cobalt nickel silicide CoNiSi<sub>4</sub> in Pmmn, #59, neutral nitrogen in an interstitial position, 24-atom cell; rSCAN; DOS near E<sub>F</sub> (about ±0.4 eV): 0.157 states/eV per atom
NbPSe in Immm, (100) surface, 3.4 Å film; PBEsol; WF: 4.35 eV